{"formula": "Mg2SnO4", "sg": "Pbam", "xc": "DFT-PBEsol", "volume [Å^3/atom]": 11.2}
{"formula": "La2InGe2", "sg": "P4/mbm", "xc": "DFT-r2SCAN", "volume [Å^3/atom]": 26.6}